crystal; symmetry; case; theory; remark; result
cubic MnFe₃N₄; P4̄3m, no. 215; -; DFT (r2SCAN); -; magnetic moment 0.10 μB per atom
tetragonal LaAl₃SiC₄; I4/m, no. 87; -; hybrid DFT (HSE06); -; computed band gap 0.87 eV
tetragonal CoSn₂; I4/mcm, no. 140; (110) surface plane; DFT (r2SCAN); -; surface energy 0.74 J/m²
trigonal Au₂Al₃Bi; P3̄m1, no. 164; -; DFT (r2SCAN); -; volume 20.9 Å³ per atom
rhombohedral Sb₇Te; R3̄m, no. 166; (101̄7) surface plane; r2SCAN+rVV10; -; surface energy 0.40 J/m²
tetragonal NaMgZnAlTe₄; I4̄, no. 82; -; DFT (r2SCAN); -; magnetic moment 0.00 μB per atom
tetragonal SrB₂C₂; P4/mbm, no. 127; (201) surface plane; DFT (r2SCAN); -; ionization energy 3.57 eV
L12 TiPt₃; -; (111) surface plane, slab: large; RPBE; -; "adsorption energy of H by RPBE -0.42 eV; adsorption energy of CO by RPBE -1.25 eV; adsorption energy of H less that of CO by RPBE 0.83 eV"
trigonal AlGeTe; P3̄m1, no. 164; -; hybrid DFT (HSE06); -; "computed least direct gap 1.56 eV; computed band gap with spin-orbit coupling 1.23 eV"
rhombohedral CuIn₂Al₂F₁₅; R3̄c, no. 167; -; r2SCAN+rVV10; -; volume 11.7 Å³ per atom
monoclinic Zn₆GaHfTiO₄N₅; Cc, no. 9; -; hybrid DFT (HSE06); -; magnetic moment 0.00 μB per atom
trigonal K₇La₅H₂O₁₀; P3̄m1, no. 164; -; DFT (r2SCAN); -; "density 4.13 g/cm³; energy above competing phases 4 meV/atom; cohesive energy 4.88 eV/atom"
CaLu2O4; P4122; (110) surface; DFT (r2SCAN); perhaps lowered by a distortion; surface energy 1.29 J/m²
monoclinic ZnSnP₂; Cm, no. 8; v_Zn⁰; DFT (r2SCAN); -; change of the net moment by a vacancy 0.00 μB
Mg3Be12Al2N12; P-31m; neutral N vacancy, N-rich; DFT (r2SCAN); -; formation energy 6.08 eV
Co8Zn3Ge5; Pm-3m; -; DFT (r2SCAN); -; "shear modulus 75 GPa; Young's modulus 199 GPa"
trigonal Ta₃Mo₁₈Tc₄S₄₇; P3, no. 143; -; r2SCAN+rVV10; -; "density 5.35 g/cm³; energy above competing phases 46 meV/atom; cohesive energy 5.18 eV/atom"
MgBeSi2N4; Pc; (010) surface; DFT (r2SCAN); -; surface energy 2.28 J/m²
tetragonal Mn₂TiO₆; P4₂/mnm, no. 136; v_O⁰; DFT (r2SCAN); -; change of the net moment by a vacancy 0.00 μB
rhombohedral GeSb₂Te₄; R3m, no. 160; -; the study of doping limits (r2SCAN+rVV10, against HSE06's band edges); -; "n-type doping limit below the conduction-band bottom 0.62 eV; p-type doping limit above the valence-band top -0.13 eV"
monoclinic Si₆P₂S₉; C2, no. 5; -; hybrid DFT (HSE06); -; "computed least direct gap 3.23 eV; density 2.40 g/cm³; energy above competing phases 89 meV/atom"
triclinic GaSe₂; P1̄, no. 2; -; r2SCAN+D4; -; "density 4.87 g/cm³; energy above competing phases 89 meV/atom"
AgZr6P3S6; P-31m; -; DFT (r2SCAN); -; magnetic moment 0.00 μB per atom
Sc4Nb4F27; I4/mmm; -; DFT (r2SCAN); the magnetic order is undecided; "largest atomic moment 0.64 μB; magnetisation 0.00 T; size of the spin polarisation at Fermi level 0.00 %"